[ωB97M-V/C-PCM//B3LYP-D4] Si-Si bond scission of SiH3-SiH3 by water in aqueous solution (silicon cluster model), 1 further explicit water, in pure water, direct path with no adduct (remark: this method missed its lab check): activation free energy at 25 °C (largest rise from the reactants or any earlier minimum) = 157.3 kJ mol⁻¹, log10(k_Eyring/s⁻¹) per bond at 25 °C in pure water = -14.8
[LC-ωPBE-D3(BJ)/SMD//B3LYP-D4] F⁻-mediated oxidation of the Si-Si linkage of cluster SiH2(OH)-SiH3 (silicon model) by H2O2 in H2O, 3 further explicit waters, etchant at 1 mol/L, its parts already together, multistep oxidation (remark: this method missed its lab check): activation free energy at 25 °C (largest rise from the reactants or any earlier minimum) = 80.5 kJ mol⁻¹, decadic logarithm of the Eyring–Polanyi rate per bond in s⁻¹ at 25 °C with the pre-formed etchant complex at 1 mol dm⁻³ = -1.3
[ωB97M-V/SMD//B3LYP-D4] the aqueous oxidation of the Si-H bond of Si(OSiH3)(SiH3)2-H (a cluster model of silicon's native oxide) by H2O2 with HF, 3 further explicit waters, etchant at 1 mol/L, its parts already together, multistep oxidation (remark: this method missed its lab check): activation free energy at 25 °C (largest rise from the reactants or any earlier minimum) = 115.1 kJ mol⁻¹, decadic logarithm of the Eyring–Polanyi rate per bond in s⁻¹ at 25 °C with the pre-formed etchant complex at 1 mol dm⁻³ = -7.4
[ωB97M-V/SMD//B3LYP-D4] aqueous cleavage of the Si-N bond of SiF3-N(SiH3)2 (a cluster model of silicon nitride) by NH2OH attacking through its O, 3 further explicit waters, etchant at 1 mol/L, associative path (remark: this method missed its lab check; ωB97M-V's Si-N barriers are far below those from measured etch rates): ΔG‡ at 25 °C (maximum rise in G from the reactants or any prior on- or off-path minimum) = 58.3 kJ mol⁻¹, log_10 of the per-bond second-order Eyring rate constant (M⁻¹ s⁻¹) at 25 °C in the dilute limit = 6.2
[ωB97M-V/C-PCM//B3LYP-D4] the aqueous cleavage of the Si-O bond of Si(OH)3-OSn(OH)3 (a cluster model of a silicate of Sn) by water (helped by H3PO4), 3 further explicit waters, etchant at 1 mol/L, an alternative to the lowest path found, associative path (remark: this method missed its lab check; the metal has fewer neighbors than in many solids, so may react far more easily than its film; the metal may hold too few waters; forms with a further bridge, which can be much lower, were left out): activation free energy at 25 °C (largest rise from the reactants or any earlier minimum) = 68.3 kJ mol⁻¹
[r²SCAN-D4/SMD//B3LYP-D4] the aqueous oxidation of the Si-H bond of Si(SiH3)F2-H (a cluster model of silicon) by HO2⁻, 3 further explicit waters, etchant at 1 mol/L, an alternative to the lowest path found, multistep oxidation (remark: this method missed its lab check; rough, as a constrained structure stands in for a saddle): activation free energy at 25 °C (largest rise from the reactants or any earlier minimum) = 56.2 kJ mol⁻¹
[ωB97M-V/SMD//B3LYP-D4] aqueous Ti–N bond cleavage by H2O in Ti(OH)3-NHTi(OH)3 (oxidized Ti nitride surface cluster), 3 further explicit waters, in pure water, hydrolysis (remark: this method missed its lab check; the metal has fewer neighbors than in many solids, so may react far more easily than its film; the metal may hold too few waters; ωB97M-V's barriers on metals are below measured ones; forms with a further bridge, which can be much lower, were left out): activation free energy at 25 °C (largest rise from the reactants or any earlier minimum) = 13.8 kJ mol⁻¹, log10(k_Eyring/s⁻¹) per bond at 25 °C in pure water = 10.4
[ωB97M-V/C-PCM//B3LYP-D4] aqueous cleavage of the Si-O bond of Si-OH at a corner of the cube Si8O12, whose other corners bear H (a cluster model of SiO2) by HF2⁻, 3 further explicit waters, etchant at 1 mol/L, associative path (remark: this method missed its lab check): activation free energy at 25 °C (largest rise from the reactants or any earlier minimum) = 66.3 kJ mol⁻¹, base-10 logarithm of the per-bond Eyring rate in s⁻¹ at 25 °C and an etchant concentration of 1 mol L⁻¹ = 1.2
[LC-ωPBE-D3(BJ)/SMD//B3LYP-D4] Si-N cleavage by F⁻(aq) + NH4⁺(aq) in Si(NH2)2(OH)-NH2 (SiN cluster model), 3 further explicit waters, etchant at 1 mol/L, its parts already together, associative path (remark: this method missed its lab check; ωB97M-V's Si-N barriers are far below those from measured etch rates): activation free energy at 25 °C (largest rise from the reactants or any earlier minimum) = 34.1 kJ mol⁻¹, decadic logarithm of the Eyring–Polanyi rate per bond in s⁻¹ at 25 °C with the pre-formed etchant complex at 1 mol dm⁻³ = 6.8
[r²SCAN-D4/SMD//B3LYP-D4] cleavage of the Ti–O bond of the titanium silicate cluster model TiF3-OSi(OH)3 by HF2⁻ in water, 3 further explicit waters, etchant at 1 mol/L, a path on which the metal first binds the new group (remark: this method missed its lab check; the metal has fewer neighbors than in many solids, so may react far more easily than its film; the metal may hold too few waters; ωB97M-V's barriers on metals are below measured ones; forms with a further bridge, which can be much lower, were left out): activation free energy at 25 °C (largest rise from the reactants or any earlier minimum) = 32.5 kJ mol⁻¹, base-10 logarithm of the per-bond Eyring rate in s⁻¹ at 25 °C and an etchant concentration of 1 mol L⁻¹ = 7.1
[r²SCAN-D4/SMD//B3LYP-D4] aqueous oxidation of the Si-H bond of Si(CH3)3-H (a cluster model of hydrogen-rich SiC or SiCO) by HO2⁻, 3 further explicit waters, etchant at 1 mol/L, multistep oxidation (remark: this method missed its lab check): activation free energy at 25 °C (largest rise from the reactants or any earlier minimum) = 101.1 kJ mol⁻¹, base-10 logarithm of the per-bond Eyring rate in s⁻¹ at 25 °C and an etchant concentration of 1 mol L⁻¹ = -4.9
[ωB97M-V/SMD//B3LYP-D4] aqueous Si(OSiH3)(OH)2-OH + H2PO4⁻ reaction (Si–O cleavage, SiO2 cluster model), 3 further explicit waters, etchant at 1 mol/L, an alternative to the lowest path found, associative path (remark: this method missed its lab check): activation free energy at 25 °C (largest rise from the reactants or any earlier minimum) = 47.7 kJ mol⁻¹
[r²SCAN-D4/SMD//B3LYP-D4] aqueous cleavage of the B-O bond of B(OH)F-OSi(OH)3 (a cluster model of borosilicate glass) by HF2⁻ with NH4⁺, 3 further explicit waters, etchant at 1 mol/L, its parts already together, associative path (remark: this method missed its lab check; rough, as its top isn't a saddle): ΔG‡ at 25 °C (maximum rise in G from the reactants or any prior on- or off-path minimum) = 49.3 kJ mol⁻¹, decadic logarithm of the Eyring–Polanyi rate per bond in s⁻¹ at 25 °C with the pre-formed etchant complex at 1 mol dm⁻³ = 4.2
[LC-ωPBE-D3(BJ)/SMD//B3LYP-D4] wet-chemical oxidation of the Si-Si bond in the native-oxide-on-silicon model cluster SiH(OSiH3)2-SiH3 by aqueous H2O2 containing HCl, 3 further explicit waters, etchant at 1 mol/L, its parts already together, an alternative to the lowest path found, multistep oxidation (remark: this method missed its lab check): activation free energy at 25 °C (largest rise from the reactants or any earlier minimum) = 143.7 kJ mol⁻¹
[PBE0-D3(BJ)/SMD//B3LYP-D4] Si–Si bond scission in SiF3-SiF3 (Si cluster model) by aqueous HF2⁻, 3 further explicit waters, etchant at 1 mol/L, associative path (remark: this method missed its lab check): activation free energy at 25 °C (largest rise from the reactants or any earlier minimum) = 46.2 kJ mol⁻¹, base-10 logarithm of the per-bond Eyring rate in s⁻¹ at 25 °C and an etchant concentration of 1 mol L⁻¹ = 4.7
[r²SCAN-D4/SMD//B3LYP-D4] Ge-H bond oxidation by H2O2 with F⁻ ions in aqueous solution, GeH(SiH3)2-H cluster model of SiGe, 3 further explicit waters, etchant at 1 mol/L, its parts already together, one-step oxidation (remark: this method missed its lab check; B3LYP-D4 and ωB97M-V disagree, so the saddle may be misplaced; ωB97M-V's barriers for Ge and SiGe are far above those from measured etch rates): activation free energy at 25 °C (largest rise from the reactants or any earlier minimum) = 92.4 kJ mol⁻¹, decadic logarithm of the Eyring–Polanyi rate per bond in s⁻¹ at 25 °C with the pre-formed etchant complex at 1 mol dm⁻³ = -3.4